{"compound": "hexagonal B1 Ge3 Ta5", "space_group": "P63/mcm, hexagonal", "system": "crystal structure from r2SCAN", "method": "LAK + Boltzmann transport with a constant mean free path", "remark": "not checked against measurements", "Δρ_⊥/ρ_0 (orbital, averaged over three axes, Bλ = 100 T·nm) [%]": 4.1, "Δρ_⊥/ρ_0 (orbital, averaged over three axes, Bλ = 1000 T·nm) [%]": 93, "longitudinal orbital MR (three-axis average, field × mean free path = 100 T nm) [%]": 2.1, "longitudinal orbital MR (three-axis average, field × mean free path = 1000 T nm) [%]": 29}